First-principles data

## InGaZnO4 (amorphous, quench rate = 3 K/ps), O atom (bonded to 2 In, 1 Ga and 1 Zn; 3.24 Å from the defect) at interstitial H (charge -1; as H on metal; nearest metals Zn at 1.5 Å, Ga at 2.5 Å, Ga at 2.7 Å, In at 2.9 Å and Ga at 3.0 Å)
LAK on r2SCAN geometries results
remark: such values missed their lab check; a learned potential made the glass; usually not the lowest form at this charge; includes a lasting rearrangement of the glass
¹⁷O quadrupolar coupling constant C_Q: 2.05 MHz